Computed values

Compound  System  Method  Remark  Result
a free-standing (100) film of 6 cation layers cut from monoclinic (P21/c) HfO2  with 1 H2O taken up on each face per 27 Å² cell  r²SCAN+rVV10  the same calculation in HSE06 missed its lab check; sensitive to the arrangement of H; the k-mesh can miss a band edge  mean bulk-based ionization potential (IP) of the top and bottom surfaces 6.93 eV
a free-standing (111) film of 3 cation layers cut from cubic (Fm-3m) ZrO2  bare, held to its symmetry  r²SCAN+rVV10  the same calculation in HSE06 missed its lab check; keeps its phase only while its symmetry is held; the k-mesh can miss a band edge  mean bulk-based ionization potential (IP) of the top and bottom surfaces 7.14 eV
polar o-phase (Pca21) Hf$_{0.5}$Zr$_{0.5}$O$_2$ (001) film with 6 layers of metal ions and vacuum on both sides  polar c axis, alternating Hf and Zr planes, 1×2 supercell, 3 OH⁻ adsorbed on the positive surface and 3 H⁺ on the negative surface per 53 Å² cell  one-shot HSE06 on r²SCAN+rVV10 orbitals and geometries  this method missed its lab check; sensitive to the arrangement of H; the k-mesh can miss a band edge  bulk-referenced ionization potential of the positively polarized surface 8.12 eV; ionisation energy from the bulk band edge (polarisation's negative face) 7.46 eV
a free-standing (100) film of 3 cation layers cut from anatase (I41/amd) TiO2  bare  one-shot HSE06 on r²SCAN+rVV10 orbitals and geometries  this method missed its lab check; it may have no barrier to the lower form; only metastable; the k-mesh can miss a band edge  mean bulk-based ionization potential (IP) of the top and bottom surfaces 7.76 eV